Q: What does HSE give for GaGeSiP [R3m]?
A: The volume per atom is 20.9 Å^3/atom.